DFT results

Compound  Symmetry  Functional  Result
Fe<sub>3</sub>Mn<sub>2</sub>  C2/c  r2SCAN  mean Mn Bader volume 12.8 Å³; mean Fe Bader volume 13.6 Å³
MgCa<sub>2</sub>Sb<sub>2</sub>  Cmc2<sub>1</sub>  r2SCAN+rVV10  mean Ca Bader volume 15.7 Å³; mean Mg Bader volume 7.5 Å³; mean Sb Bader volume 54.6 Å³
IrSr<sub>2</sub>Ge<sub>2</sub>  C2/m  r2SCAN  mean Sr Bader volume 20.2 Å³; mean Ir Bader volume 28.3 Å³; mean Ge Bader volume 27.9 Å³
Ac2CuO4  I4/mmm  r2SCAN+U  mean Cu Bader volume 8.6 Å³; mean Ac Bader volume 20.6 Å³; mean O Bader volume 13.1 Å³
AuAg<sub>5</sub>Te<sub>6</sub>  P-1  r2SCAN+rVV10  mean Ag Bader volume 21.2 Å³; mean Au Bader volume 23.9 Å³; mean Te Bader volume 30.4 Å³
Nd<sub>7</sub>O<sub>17</sub>Se<sub>4</sub>Cl<sub>3</sub>  P-1  r2SCAN  mean Nd Bader volume 16.7 Å³; mean Se Bader volume 15.5 Å³; mean Cl Bader volume 31.3 Å³; mean O Bader volume 14.3 Å³
Ba3Al2ZrO8  P-3m1  r2SCAN  mean Ba Bader volume 23.4 Å³; mean Al Bader volume 3.5 Å³; mean Zr Bader volume 9.9 Å³; mean O Bader volume 15.8 Å³
KTlOs2O8  C2/m  r2SCAN  mean K Bader volume 20.0 Å³; mean Tl Bader volume 31.4 Å³; mean Os Bader volume 13.7 Å³; mean O Bader volume 18.9 Å³